Simulation summary

Crystal; Space group; Case; Method; Remark; Result
InGaAsSb; Pmm2; +1.6% biaxial strain in the (100) plane, other dimensions held; PET-OMat-S (machine-learned potential); -; "energy relative to the unstrained cell 5.049 meV/atom; mean in-plane stress, positive in tension 1.635 GPa"
cubic perovskite CsPbCl3; -; under biaxial strain of -0.8% in the (001) plane; SevenNet-0 (machine-learned potential); -; "energy relative to the unstrained cell 0.821 meV/atom; mean in-plane stress, positive in tension -0.438 GPa"
Ga3Al3P2As4; #156; applied [1-100]–[0001] shear of +2.25%; PET-OMat-S (machine-learned potential); -; "energy relative to the unstrained cell 1.183 meV/atom; shear stress 0.767 GPa"
ordered Ta1.5Nb1.5VN4; #156; under biaxial strain of -2.4% in the (0001) plane; MACE-MPA-0 (machine-learned potential); -; "energy relative to the unstrained cell 26.40 meV/atom; mean in-plane stress, positive in tension -17.57 GPa"
ordered Ba0.5Sr0.5TiO3; #8; under biaxial strain of -1.5% in the (001) plane; rigid-ion Morse (force field); doubtful; "energy relative to the unstrained cell 4.255 meV/atom; mean in-plane stress, positive in tension -3.783 GPa"
ZrNbF6; #225; under biaxial strain of +3% in the (001) plane; PET-OMat-S (machine-learned potential); -; "energy relative to the unstrained cell 19.51 meV/atom; mean in-plane stress, positive in tension 5.097 GPa"
Tl2SnCl6; #225; under biaxial strain of -1.2% in the (001) plane; PBEsol; -; "energy relative to the unstrained cell 0.681 meV/atom; mean in-plane stress, positive in tension -0.352 GPa"
zinc-blende GaN; #216; under biaxial strain of +1.2% in the (110) plane; Tersoff (force field); -; "energy relative to the unstrained cell 3.914 meV/atom; mean in-plane stress, positive in tension 4.544 GPa"
ordered CsSnCl1.5Br1.5; #99; under biaxial strain of -0.8% in the (110) plane; PET-OMAD-S+D3(BJ) (machine-learned potential); -; "energy relative to the unstrained cell 0.581 meV/atom; mean in-plane stress, positive in tension -0.344 GPa"
hexagonal close-packed Mg; -; (11-20)-plane biaxial strain: -3.6%, cell clamped out of plane; MACE-MPA-0 (machine-learned potential); -; "energy relative to the unstrained cell 18.46 meV/atom; mean in-plane stress, positive in tension -3.966 GPa"
SrCuOS; Pm; -1% uniaxial strain along [100]; MACE-MPA-0 (machine-learned potential); -; "energy relative to the unstrained cell 0.324 meV/atom; uniaxial stress, positive in tension -0.554 GPa"
Tl2MnGeTe4; I-42m; -2.4% biaxial strain in the (001) plane; SevenNet-0 (machine-learned potential); -; "energy relative to the unstrained cell 4.060 meV/atom; mean in-plane stress, positive in tension -0.849 GPa"
PbSi3Ge4; #38; applied [001]–[010] shear of +6.75%; PET-OMat-S+D3(BJ) (machine-learned potential); -; "energy relative to the unstrained cell 15.51 meV/atom; shear stress 3.072 GPa"
β-LaSc3B4O12; #155; [1-100] axis strained uniaxially by -3%; PET-OMat-S (machine-learned potential); -; "energy relative to the unstrained cell 4.675 meV/atom; uniaxial stress, positive in tension -4.521 GPa"
HfSnS2Se2; Pm; +2.4% biaxial strain in the (100) plane, other dimensions held; PBE+D3(BJ); -; "energy relative to the unstrained cell 10.59 meV/atom; mean in-plane stress, positive in tension 2.769 GPa"
CsSnBrI2 perovskite; #123; under biaxial strain of +0.75% in the (001) plane; r²SCAN; -; "energy relative to the unstrained cell 0.650 meV/atom; mean in-plane stress, positive in tension 0.335 GPa"
Ba2SrSn3O9; #123; under biaxial strain of -1.5% in the (001) plane; PET-MAD-S 1.6+D3(BJ) (machine-learned potential); -; "energy relative to the unstrained cell 7.068 meV/atom; mean in-plane stress, positive in tension -5.689 GPa"
Li2TaNbO6; R3; -1.5% biaxial strain in the (0001) plane; PET-OMat-S+D3(BJ) (machine-learned potential); -; "energy relative to the unstrained cell 4.992 meV/atom; mean in-plane stress, positive in tension -4.765 GPa"
sphalerite (ZnS); -; under biaxial strain of +1% in the (111) plane; PBEsol; -; energy relative to the unstrained cell 1.685 meV/atom
SrTiO3; #74; [100] axis strained uniaxially by -0.5%; RPBE; -; "energy relative to the unstrained cell 0.276 meV/atom; uniaxial stress, positive in tension -1.416 GPa"
Na2TaNbO6; R3; +1.5% biaxial strain in the (0001) plane; PET-OMat-S (machine-learned potential); -; "energy relative to the unstrained cell 5.071 meV/atom; mean in-plane stress, positive in tension 3.941 GPa"
CaTl2Si2; #99; under biaxial strain of -1% in the (110) plane; PBEsol; -; "energy relative to the unstrained cell 1.273 meV/atom; mean in-plane stress, positive in tension -0.721 GPa"
Co2SbAsS2; P21; +0.8% biaxial strain in the (001) plane; PET-MAD-S 1.6 (machine-learned potential); -; "energy relative to the unstrained cell 1.848 meV/atom; mean in-plane stress, positive in tension 2.315 GPa"
CuPt-ordered In0.5Ga0.5Sb; -; under biaxial strain of +2% in the (0001) plane; PET-OMat-S (machine-learned potential); -; "energy relative to the unstrained cell 6.908 meV/atom; mean in-plane stress, positive in tension 1.582 GPa"
Hf4AgZnAl6; C2/m; +1.5% shear strain between [010] and [100]; MACE-MPA-0 (machine-learned potential); -; "energy relative to the unstrained cell 1.015 meV/atom; shear stress 1.245 GPa"
Ga5AlN6; #146; [0001] axis strained uniaxially by -0.8%; MACE-MPA-0 (machine-learned potential); -; "energy relative to the unstrained cell 0.765 meV/atom; uniaxial stress, positive in tension -2.654 GPa"
MnFe3; #166; under biaxial strain of -0.5% in the (11-20) plane; MEAM (force field); -; "energy relative to the unstrained cell 0.624 meV/atom; mean in-plane stress, positive in tension -1.702 GPa"
ordered BaZr0.5Ti0.5O3; #123; under biaxial strain of -3% in the (001) plane; PBE; doubtful; energy relative to the unstrained cell 28.54 meV/atom
Si3Sb4; #176; [1-100] axis strained uniaxially by -3%; PBEsol; -; "energy relative to the unstrained cell 3.369 meV/atom; uniaxial stress, positive in tension -1.124 GPa"
PbGeCTe; -; ultrathin sheet, +1% in-plane biaxial strain; SevenNet-0 (machine-learned potential); -; "energy relative to the unstrained cell 2.328 meV/atom; mean in-plane stress, positive in tension 1.517 N/m"
MnFe5Sn2Ge2; #8; [100] axis strained uniaxially by +2%; MACE-MPA-0 (machine-learned potential); -; "energy relative to the unstrained cell 2.291 meV/atom; uniaxial stress, positive in tension 2.384 GPa"
ordered In0.4Ga0.4Al0.2As; #160; applied [11-20]–[1-100] shear of +1.2%; PET-MAD-S 1.6 (machine-learned potential); -; "energy relative to the unstrained cell 0.413 meV/atom; shear stress 0.432 GPa"